Simulation summary

## LiFeF$_4$ [P2$_1$2$_1$2]
r2SCAN+U results
net magnetic moment μ: 0.00 μB per atom

## MoFeCoP [I$\bar{4}$2m]
PBE results
net magnetic moment μ: 0.53 μB per atom

## Li$_2$CaGeO$_4$ [I$\bar{4}$2m]
PBE results
net magnetic moment μ: 0.00 μB per atom

## MnTiO3 [Pnma]
r2SCAN+U results
net magnetic moment μ: 0.00 μB per atom

## alpha-BeCl$_2$
r2SCAN+rVV10 results
net magnetic moment μ: 0.00 μB per atom

## cubic perovskite NaTaO$_3$
r2SCAN results
net magnetic moment μ: 0.00 μB per atom

## Co$_6$BeP$_4$ [P$\bar{6}$m2]
r2SCAN results
net magnetic moment μ: 0.23 μB per atom

## Ca$_3$Cu$_2$Be$_2$P$_4$ [P$\bar{3}$m1]
HSE06 results
net magnetic moment μ: 0.00 μB per atom

## GaH$_2$(BH$_4$) [Cmcm]
r2SCAN+D4 results
net magnetic moment μ: 0.00 μB per atom

## Sc$_2$W$_3$O$_{12}$ [P622]
r2SCAN results
net magnetic moment μ: 0.00 μB per atom

## MnScF6 [C2/c]
r2SCAN+U results
remark: the magnetic order is undecided
net magnetic moment μ: 0.50 μB per atom

## LiB$_3$O$_5$ [P2$_1$]
r2SCAN results
net magnetic moment μ: 0.00 μB per atom

## CsCoO$_2$ [I$\bar{4}$2d]
r2SCAN results
net magnetic moment μ: 0.00 μB per atom

## GdNiC$_2$ [Amm2]
r2SCAN results
net magnetic moment μ: 0.00 μB per atom

## Ca2H(BH4)3 [Pm]
r2SCAN results
net magnetic moment μ: 0.00 μB per atom

## RbCoO$_2$ [P4/nmm]
r2SCAN+rVV10 results
net magnetic moment μ: 0.00 μB per atom

## WO2Cl2 [Fmm2]
r2SCAN results
net magnetic moment μ: 0.00 μB per atom

## ReFe$_2$Be$_{20}$ [Fd$\bar{3}$m]
r2SCAN results
net magnetic moment μ: 0.00 μB per atom

## Li$_2$MnSe$_2$ [Ibam]
r2SCAN+rVV10 results
net magnetic moment μ: 0.00 μB per atom

## Li7V2O2Cl9 [C2/m]
r2SCAN+U+rVV10 results
remark: the magnetic order is undecided
net magnetic moment μ: 0.20 μB per atom

## Fe$_2$O$_3$ [Pbcn]
PBE results
net magnetic moment μ: 0.00 μB per atom
observed: Fe2O3 (γ): saturation moment per atom = 0.472 μB (4.2 K)

## CdHfS$_3$ [R$\bar{3}$]
r2SCAN+rVV10 results
net magnetic moment μ: 0.00 μB per atom

## EuSiSe$_3$ [P$\bar{1}$]
r2SCAN+rVV10 results
remark: the magnetic order is undecided
net magnetic moment μ: 1.40 μB per atom

## LiTiF4 [I41md]
r2SCAN+U results
net magnetic moment μ: 0.17 μB per atom